{"formula": "Pt2NiAg", "sg": "R-3m", "case": "(11-20) surface, 6.8 Å film", "xc": "DFT-PBEsol", "total magnetic moment per atom [μB per atom]": 0.29}
{"formula": "tetragonal V4GaGe (vanadium gallium germanide)", "sg": "P4/mmm", "case": "(110) surface, 8.9 Å thick layer", "xc": "DFT-PBEsol", "surface formation energy [J/m^2]": 2.19}
{"formula": "tetragonal Ba2AgZn4Ge3 (barium silver zinc germanide)", "sg": "P-4m2", "case": "neutral silver-site vacancy (VAg), periodic cell with 40 atoms", "xc": "DFT (r2SCAN)", "density of electronic states g(E) within roughly 0.4 eV on either side of the Fermi level [states/eV per atom]": 0.279}
{"formula": "orthorhombic PtCuAl6 intermetallic", "sg": "Pmmm", "case": "cadmium dopant on an aluminum site (CdAl) (site 1 of 3), sublattice concentration 1/24", "xc": "DFT (r2SCAN)", "remark": "doubtful", "ΔE_sub [eV]": 0.83}
{"formula": "HfZrTi3N5", "sg": "R3m", "xc": "r2SCAN+SOC", "density of electronic states g(E) within roughly 0.4 eV on either side of the Fermi level [states/eV per atom]": 0.378}
{"formula": "monoclinic K2HgTe2 (potassium mercury telluride)", "sg": "C2/m", "case": "(010) surface, 14.1 Å thick layer", "xc": "PBEsol+D3(BJ)", "ionization energy [eV]": 4.73}
{"formula": "ScTiCu4Al2", "sg": "Fddd", "case": "neutral Cu vacancy, 32-atom cell", "xc": "DFT (LDA)", "density of electronic states g(E) within roughly 0.4 eV on either side of the Fermi level [states/eV per atom]": 0.354}
{"formula": "monoclinic ZnInGa intermetallic", "sg": "C2/m", "xc": "DFT-PBEsol", "min. optical phonon freq. at Γ (imag. as negative) [1/cm]": 57.39}